crystal, method, remark, "rate constant k_hop(25 °C) per path, easiest direction [s⁻¹]", "rate constant k_hop(100 °C) per path, easiest direction [s⁻¹]", "rate constant k_hop(250 °C) per path, easiest direction [s⁻¹]", "rate constant k_hop(400 °C) per path, easiest direction [s⁻¹]"
"a single Co adatom on Si(100)-(2×1), with one Cl on each dimer atom", transition-state theory on PBEsol with r2SCAN+rVV10's prefactor, "the same calculation in r2SCAN+rVV10 missed its lab check on barriers; it lies within the top layers, so is no ordinary adatom; the saddle lies beneath the surface; functionals disagree on its spin", 8.2e-11, 3e-06, 0.49, 380